Calculated properties

When La(Ca) in CaY2HfAs4 (space group P2/m) (site fraction 1/4) is calculated with DFT (PBEsol), the density of states within about 0.4 eV of the Fermi level is 0.169 states/eV per atom.